Calculated properties

Crystal & Case & Functional & Remark & Closest In-In approach in the cell [Å] & Closest In-O approach in the cell [Å] & Closest In-Zn approach in the cell [Å] & Closest O-O approach in the cell [Å] & Closest O-Zn approach in the cell [Å] & Closest Zn-Zn approach in the cell [Å] \\
\hline
IGZO (InGaZnO4) & O PKA, layered, Ga/Zn-ordered structure, axes b < a < c, bonded to 2 Ga and 2 Zn, 182-atom cell at 0 K, kicked about 3° off [-100], 58° from pointing at a bonded neighbour, on a line that passes 0.5 Å from the Ga atom 3.9 Å ahead, one trajectory after a recoil of 24.8 eV & r²SCAN molecular dynamics & may be off, as a trajectory didn't conserve energy well & 3.00 & 1.87 & 2.84 & 1.83 & 1.67 & 2.68 \\